Computed values

Task: estimate the SevenNet-l3i5 (machine-learned potential) result for HfZr₂PbO₈ (I4̄2m).
Answer: largest normal-mode wavenumber at the simulation cell's Brillouin-zone center 668.5 1/cm

Task: estimate the CHGNet 0.3.0+D3(BJ) (machine-learned potential) result for HfVI₆ (C2/m) (-0.75% biaxial strain parallel to (0001)).
Answer: largest normal-mode wavenumber at the simulation cell's Brillouin-zone center 136.8 1/cm, total energy per atom referenced to zero strain 0.287 meV per atom and average of the two in-plane principal stresses (tension taken as positive) -0.197 GPa

Task: estimate the rigid-ion Morse (force field) result for Mg₂NiO₃ (Immm) (-1% strain applied along the [100] axis).
Answer: largest normal-mode wavenumber at the simulation cell's Brillouin-zone center 706.6 1/cm, total energy per atom referenced to zero strain 0.801 meV per atom and uniaxial tensile stress (negative in compression) -2.745 GPa

Task: estimate the r²SCAN+D3(BJ) result for IF (iodine monofluoride) (Cmcm).
Answer: largest normal-mode wavenumber at the simulation cell's Brillouin-zone center 464.3 1/cm

Q: What does vdW-DF-cx give for KTlPdCl₃Br (Pm)?
A: The largest normal-mode wavenumber at the simulation cell's Brillouin-zone center is 321.5 1/cm and the ΔH_mix relative to Tl₂PdCl₃Br (Amm2) and K₂PdCl₃Br (Amm2) is 1.383 meV per atom.

Q: What does DFT (r2SCAN) give for Mg2Sc3AlO8 (R-3m)?
A: The largest normal-mode wavenumber at the simulation cell's Brillouin-zone center is 667.5 1/cm and the ΔH_mix relative to MgAl₂O₄ (Fd3̄m) and MgSc₂O₄ (Fd3̄m) is 42.78 meV per atom.

Q: What does PET-MAD-S 1.6 (machine-learned potential) give for TaV₂Pd₂ (Fmmm)?
A: The largest normal-mode wavenumber at the simulation cell's Brillouin-zone center is 253.6 1/cm and the ΔH_mix relative to Ta₃Pd₂ (I4/mmm) and V₃Pd₂ (I4/mmm) is 53.99 meV per atom.

Task: estimate the DFT (r2SCAN) result for Na4SiCN4 (C2/m).
Answer: largest normal-mode wavenumber at the simulation cell's Brillouin-zone center 1976 1/cm

Task: estimate the HISS result for L12-ordered Pt₃Cu.
Answer: largest normal-mode wavenumber at the simulation cell's Brillouin-zone center 226.0 1/cm

Task: estimate the EAM (force field) result for AlPt (Pmma).
Answer: largest normal-mode wavenumber at the simulation cell's Brillouin-zone center 295.2 1/cm

Task: estimate the optB88-vdW result for AuCoS₂ (R3̄m).
Answer: largest normal-mode wavenumber at the simulation cell's Brillouin-zone center 418.8 1/cm

Q: What does hybrid DFT (HSE06) give for stannite Ag₂CoSnS₄ (+1.6% (100) biaxial strain, out-of-plane dimension fixed)?
A: The largest normal-mode wavenumber at the simulation cell's Brillouin-zone center is 350.0 1/cm, the max. atomic spin moment ms is 2.614 μ_B, the total energy per atom referenced to zero strain is 4.373 meV per atom and the average of the two in-plane principal stresses (tension taken as positive) is 1.835 GPa.